Simulation summary

* CuSiO3 in C2/c: rev-vdW-DF2 ΔEf -1.88 eV atom⁻¹
* Fe2OF3 in C2/m: r²SCAN+U calculated bandgap energy 0.90 eV
* Ca2PdH4 in Imm2: r²SCAN magnetic moment per atom 0.00 Bohr magnetons per atom
* LaNCl in C2/m: r²SCAN+rVV10 ΔEf -2.04 eV atom⁻¹
* Y3Cu3Sb4 in I-43d: r²SCAN+rVV10 ΔEf -0.85 eV atom⁻¹
* RbAuI2 in I-42m: r²SCAN+rVV10 volume 39.8 Å^3/atom
* Rb2CuZn3Sb4 in P4_2/mcm: r²SCAN+rVV10 volume 27.2 Å^3/atom
* SrMnSi in P4/nmm: PBE with spin-orbit coupling in second variation magnetocrystalline anisotropy constant K (PBE) 0.34 MJ/m³, MAE per magnetic atom (PBE) 0.151 meV, PBE orbital magnetic moment of the most magnetic atom 0.008 μ_B
* Li6Si2O7 in P-42_1m: r²SCAN magnetic moment per atom 0.00 Bohr magnetons per atom
* Cr2UO6 in P-31m: r²SCAN magnetic moment per atom 0.00 Bohr magnetons per atom
* Ba2LaMg3 in P6_3/mmc: r²SCAN absolute spin polarisation at the Fermi level 25 %
* Li2MnH5 in Cmcm, no spin: PBE volume 6.6 Å^3/atom
* Ti3O2 in Cmmm: PBE magnetic moment per atom 0.00 Bohr magnetons per atom
* SrAgGe in P6_3/mmc: r²SCAN highest magnetic moment on any atom 0.13 μ_B, saturation magnetic polarisation Js 0.07 T, absolute spin polarisation at the Fermi level 54 %, FM stabilisation energy against the most favourable competing order 13 meV per magnetic atom
* LaCrOTe2 in Pnma: r²SCAN highest magnetic moment on any atom 2.63 μ_B, saturation magnetic polarisation Js 0.00 T, FM stabilisation energy against the most favourable competing order -7 meV per magnetic atom
* TiNbO4 in P-1: r²SCAN+D4 density 5.19 g/cm^3